TiI4 adsorbed on Al-terminated γ-TiAl(110) precovered with 3.7 CH3CH(CH2)CH3 per nm² (simulation cell of 1.37 nm² in the surface plane) was studied in rev-vdW-DF2 (remark: the surface itself rearranges; an adsorbed state may be short-lived; may include a further rebuilding of the surface), where its longest Ti-I bond length within the adsorbate equals 2.62 Å.
Within r²SCAN ΔSCF on r²SCAN+rVV10 geometries, a surface O atom (bonded to Si, and to V of the adsorbate; accepting an H bond from O; 0.6 Å below the adsorbate-free surface's top heavy atom; one of 2 alike) beside the adsorbed product of the step O-H* + O-VO(OiPr)2* → (O)2VO(OiPr)* + iPrOH (earlier: VO(OiPr)3 binds at O-H and loses OiPr as iPrOH) on amorphous SiO2 with 4.1 OH per nm² (coverage 0.69 per nm²) (remark: its lab check passed, but had no case like this; one small patch, and a learned potential made the glass; the surface is metastable, as it has a lower form; the product may have lower forms) is found to have a core-level O 1s binding energy (from the vacuum level of the adsorbate-free surface, calibrated to one measured line) of 537.65 eV, a core-level O 1s binding-energy shift (relative to the substrate's own line) of -0.56 eV, an initial-state part of the O 1s shift (relative to the substrate's own line) of 0.18 eV and a final-state (screening) part of the O 1s shift (relative to the substrate's own line) of -0.74 eV.
The N(O)–N(O) pair in periclase (magnesia) (ground-state configuration in each charge state) was studied in DD-r²SCAN (remark: not checked against measurements), where its relaxation volume (charge -1, Fermi level at the valence band top) equals 7.1 Å³ and its relaxation volume (charge -1, Fermi level at the conduction band bottom) equals -3.2 Å³.
The Mg(Al)–Hf(Al) pair in wurtzite aluminum nitride (charge 0, atom: N with 2 Al at 1.86 Å, 1 Hf at 1.98 Å and 1 Mg at 2.07 Å, 2.0 Å from the defect) was studied in r²SCAN, where its Bader charge of N (ground state) equals -2.11 e and its change in the Bader charge of N (from the perfect crystal) equals 0.29 e.
Within RPBE-D3//r²SCAN+rVV10, ZrCl₄ adsorbed on GaN(101̄0) with one OH on each top Ga and one H on each top N (adsorbed as the whole molecule, 1.01 per square nanometre) (remark: not checked against measurements) is found to have an adsorption energy (negative if bound) of -2.02 eV.
diffusion of the pair of substitutional Cl and a vacancy on Al sites along the coincidence interface of Al3Sc(111) with N-terminated WC-type TaN(0001) (1:4 coincidence cell, rotation angle 0°, TaN strained by -1.6% and -1.6%) was studied in r²SCAN (remark: this method missed its lab check; an idealized interface; a lower path may exist), where its migration barrier (along [10-1]) equals 1.66 eV, its migration barrier (along [-12-1]) equals 1.66 eV, its migration barrier in the easiest direction minus the bulk's equals 0.06 eV and its migration barrier in the easiest direction minus the bulk's, plus the segregation energy equals -1.16 eV.
Within RPBE ΔSCF on r²SCAN+rVV10 geometries, an F atom (bonded to C; one of 2 alike) of intact adsorbed CF3 on bare TiN(100) surface (coverage 0.86 × 10¹⁴ cm⁻²) (remark: its lab check passed, but had no case like this; the hole is probably overscreened in this small cell) is found to have a core-level F 1s binding energy (from the Fermi level, calibrated to one measured line) of 687.38 eV.
Within CCSD(T)//ωB97X-D3(BJ), gaseous SnCl2(NHMe2) (name: dichloro(dimethylamine)tin) (remark: not checked against measurements) is found to have a vertical ionization energy of 9.03 eV, an adiabatic ionization energy of 8.53 eV, an adiabatic electron affinity of 0.72 eV and an anion vertical detachment energy of 2.09 eV.
The Si(Al)–Ca(Al) pair in sapphire (aluminum oxide) (charge +1, spin 1/2, about C1 symmetry, nucleus: O with 4 Al at 1.84 to 1.98 Å, 2.8 Å from the atom with the most spin) was studied in PBEsol on HSE06 geometries, where its isotropic ¹⁷O hyperfine coupling a equals -2.09 MHz, its axial ¹⁷O hyperfine coupling b (A∥ = a + 2b) equals -5.58 MHz, its quadrupole coupling eQVzz/h of ¹⁷O equals 1.90 MHz and its net spin on the atom (in its Voronoi cell) equals 0.034 electrons.
the aqueous conversion of [Hf(C6H5O)(OH)(H2O)6]²⁺ (dodecahedral, singlet, ligand bound by 1 phenolic O) to [Hf(C6H5O)(OH)(H2O)5]²⁺ (pentagonal bipyramidal, singlet, ligand bound by 1 phenolic O) (balanced by liquid water; ligand, in any protonation state: phenolate) was studied in r²SCAN-D4/SMD//B3LYP-D4 with no outer waters (remark: not checked against measurements), where its standard Gibbs energy change at 25 °C equals 10.2 kJ/mol.
Within CCSD(T)//ωB97X-D3(BJ), the gas-phase dissociative electron attachment e⁻ + GaPhCl2 → GaPhCl + Cl⁻ (remark: not checked against measurements) is found to have a thermochemical threshold energy at 0 K of 0.92 eV.
Within r²SCAN, Nb on Zr's site in monoclinic ZrO2 (P21/c) (net spin 0 μB at charge +1 and 1 μB at charge 0) is found to have a mass-weighted displacement ΔQ between the charge states (+1/0) of 1.20 amu^½ Å and a largest displacement of an atom between the charge states (+1/0) of 0.10 Å.
Within rev-vdW-DF2, solid Ir(C5Me5)(cod) (molecular solid in P21/c, primitive cell of 4 formula units, assumed to pack like the corresponding cobalt compound) (remark: this method missed its lab check on differences between like compounds; probably too high, as the crystal has no thermal expansion or disorder) is found to have a sublimation entropy at 298 K and 1 bar of 220 J/(mol K).
B(N) in hexagonal boron nitride (N↑ − N↓ equivalent to 0 μB at q = 0 and 1 μB at q = -1) was studied in HISS + one-dimensional multiphonon theory with HSE06 coupling (remark: other routes probably dominate; depends on where the coupling is taken; such values missed their lab check badly, and real capture can be far faster), where its direct multiphonon capture cross-section at 300 K (electron capture at charge 0) equals 2.4e-24 cm².
The etch step (*Ge)(*GeH)2Ge(OCH3) + H2O(g) → (*Ge)(*GeH)Ge(OCH3)(OH) + *GeH2 (H2O breaking the Ge-Ge chain bond) on Ge(110), with one H on each top Ge atom (1.36 nm² cell) was studied in rev-vdW-DF2//r²SCAN+rVV10 (remark: r2SCAN+rVV10 missed its lab check on barriers), where its activation barrier (from the adsorbed state) equals 1.99 eV, its transition-state energy (relative to the separated reactants) equals 1.74 eV, its reverse barrier equals 0.76 eV and its overall barrier (largest rise from any state to a later one) equals 1.99 eV.
an Be atom inserted into amorphous Ni₅₀Zr₅₀ (seeded in the largest open-volume sites and relaxed, site-averaged) was studied in r²SCAN (remark: a learned potential made the glass), where its magnetic moment of Be (at the easiest hop's saddle) equals 0 μB and its distance from Be to its nearest atom (at the easiest hop's saddle) equals 2.12 Å.
Within DD-PBE0 on HSE06 geometries, Ba on Hf's site next to W on Hf's site in monoclinic HfO2 (P21/c) (charge -2, spin 1, about C1 symmetry, nucleus: Hf with 7 O at 2.04 to 2.24 Å, 3.35 Å from the atom with the most spin) (remark: hardly checked against measurements for such a metal; the isotropic part lacks core polarization) is found to have an isotropic ¹⁷⁷Hf hyperfine coupling a of 9.04 MHz and an axial ¹⁷⁷Hf hyperfine coupling b (A∥ = a + 2b) of 0.26 MHz.
Within rev-vdW-DF2 with HSE06 band edges, Re on Zr's site in HfZrO4 (P21) (an ordered alloy, with the pure elements as reservoirs) (remark: not checked against measurements) is found to have a formation energy with Fermi level in mid gap of 7.45 eV and a most stable charge with Fermi level in mid gap of 1 e.
a free-standing (110) film of 4 cation layers cut from rutile (P42/mnm) SnO2 (2×1 cell, with 2 × (O added as a peroxide) on each face per 43 Å² cell) was studied in r²SCAN+rVV10 (remark: not checked against measurements; the k-mesh can miss a band edge), where its ionisation energy (mean of both faces) equals 7.39 eV, its electron affinity (mean of both faces) equals 6.69 eV and its computed band gap (counting any surface states) equals 0.70 eV.
Cr(Al) in TiAlN₂ (titanium aluminum nitride) (I4₁/amd, tetragonal) (alloy with an ordered atomic arrangement) was studied in optB86b-vdW on r²SCAN geometries (remark: not checked against measurements), where its solution energy (against bulk Cr and bulk Al) equals 0.90 eV.
gaseous GaMe2(NH3) (name: amminedimethylgallium) was studied in G0W0@ωB97X-D3(BJ)//ωB97X-D3(BJ) (remark: not checked against measurements), where its binding energy of occupied level 7 (counted from the highest, with levels of like energy grouped) equals 13.4 eV, its binding energy of occupied level 8 (counted from the highest, with levels of like energy grouped) equals 14.3 eV, its binding energy of occupied level 9 (counted from the highest, with levels of like energy grouped) equals 18.1 eV, its binding energy of occupied level 10 (counted from the highest, with levels of like energy grouped) equals 21.2 eV, its binding energy of occupied level 11 (counted from the highest, with levels of like energy grouped) equals 24.4 eV and its binding energy of occupied level 12 (counted from the highest, with levels of like energy grouped) equals 29.2 eV.
Within LC-ωPBE-D3(BJ)/SMD//B3LYP-D4, the aqueous cleavage of the Si-N bond of Si(OSiH3)2(NH2)-NHSiH3 (a cluster model of silicon oxynitride) by HO2⁻ (keeping its O-O bond) (explicit solvation by 3 further H2O, 1 mol dm⁻³ etchant, by an associative mechanism) (remark: this method missed its lab check; the vibrations don't confirm a saddle) is found to have a Gibbs energy of the first transition state relative to the separated reactants (Si-O forms, 25 °C) of 37.0 kJ/mol.
Mg grain-boundary diffusion in fcc Cu along the Σ5 (210)[001] symmetric tilt boundary was studied in RPBE (remark: the same calculation in r2SCAN missed its lab check), where its energy of the substitutional Mg above the most stable state of Mg there equals 0.10 eV, its energy of the pair of substitutional Mg and a vacancy on Cu sites above the most stable state of Mg there equals 0.00 eV and its energy of the Mg interstitial or interstitialcy above the most stable state of Mg there equals 0.25 eV.
the gas-phase conversion of InH(CH₃)₂ to InH₂(CH₃) via protonolysis by H₂ with release of CH₄ was studied in PBE0-D3(BJ)//ωB97X-D3(BJ), where its reaction enthalpy at 298 K equals -38.8 kJ/mol.
Within r²SCAN, an O atom (bonded to 1 In and 2 Ga; 3.77 Å from the defect) at an O vacancy (charge +2; the missing O was bonded to 1 In and 2 Ga; nearest metals Ga at 2.0 Å, In at 2.4 Å, Ga at 3.0 Å, Ga at 3.1 Å and Ga at 3.2 Å) in In-Ga-Zn oxide (amorphous, 1:2:1 metal atomic ratio) (remark: such values missed their lab check; a learned potential made the glass) is found to have a quadrupole coupling C_Q of ¹⁷O of 4.27 MHz and a field-gradient asymmetry η of 0.48.
Within r²SCAN on HSE06 geometries, the F(O)–Ca(Y) pair in cubic yttria (Ia3̄, cubic) (charge +1, spin 1/2, on the Y site with 6 O at a mean 2.28 Å, about C1 symmetry, nucleus: O with 3 Y at 2.31 to 2.55 Å and 1 Ca at 2.48 Å, with the most spin) (remark: in a test radical the isotropic part was over 25% off the all-electron value) is found to have an isotropic ¹⁷O hyperfine coupling a of -70.0 MHz and an axial ¹⁷O hyperfine coupling b (A∥ = a + 2b) of -94.5 MHz.
An In atom (bonded to 3 Cl, and to 3 Rh of the surface) of intact adsorbed InCl3 on uncovered (111) face of rhodium (coverage 1.01 × 10¹⁴ cm⁻²) was studied in RPBE ΔSCF on r²SCAN+rVV10 geometries (remark: its lab check passed, but had no case like this; its calibration, in a metal, may not carry over; at best metastable, as a reacted form is lower), where its core-level In 3d5/2 binding energy (from the Fermi level, calibrated to one measured line) equals 443.90 eV.
Within optB88-vdW//rev-vdW-DF2, the elementary step CCHCH₂O* + O* → CCHCHO* + OH* on Pt(111) (remark: not checked against measurements) is found to have a reaction energy (each species adsorbed separately) of -0.56 eV.
one Rh atom filling a single Ni vacancy 1.4 Å beneath the Al-terminated (100) facet of NiAl was studied in rev-vdW-DF2 (remark: this method missed its lab check on pure metals), where its segregation energy (from the like site 4.3 Å deep, negative if this site is favored) equals -0.07 eV.
Within binary-encounter-Bethe (BEB) theory on G0W0 levels//ωB97X-D3(BJ), gaseous GeI3 (name: triiodogermyl radical) (remark: not checked against measurements) is found to have a total electron-impact ionization cross section at 10 eV of 0.320 Å², a total electron-impact ionization cross section at 12 eV of 2.64 Å², a total electron-impact ionization cross section at 15 eV of 6.90 Å², a total electron-impact ionization cross section at 20 eV of 12.2 Å², a total electron-impact ionization cross section at 30 eV of 17.9 Å² and a total electron-impact ionization cross section at 50 eV of 20.6 Å².
the reaction Ru(Cp)* + O* → Ru* + cyclo[CH(O)CHCHCHCH]* on Ru(10-15) was studied in harmonic transition-state theory on optB88-vdW//rev-vdW-DF2 (remark: the same calculation in rev-vdW-DF2 missed its lab check on barriers; an adsorbate's ring lies on the surface, and has nearly left its metal; the saddle is only one stage's, and another may be higher; the barrier may be far too high, as the path may not begin at the reactant's lowest pose; DFT didn't follow the whole path), where its log10 of the forward rate constant in s⁻¹ (200 °C, per site at unit coverages) equals -12.0, its log10 of the forward rate constant in s⁻¹ (300 °C, per site at unit coverages) equals -7.6 and its log10 of the forward rate constant in s⁻¹ (400 °C, per site at unit coverages) equals -4.6.
Fᵢ in titanium diboride (P6/mmm, hexagonal) (energetically preferred site, F with 1 B and 3 Ti neighbors, HF as the F source, H₂ released) was studied in r²SCAN (remark: not checked against measurements), where its solution energy (without zero-point energy) equals 6.55 eV and its solution energy (with zero-point energy) equals 6.53 eV.